formula, symmetry, functional, cell volume per atom [Å^3/atom]
InCsCl₄, P4₂/nmc, DFT-PBEsol, 37.7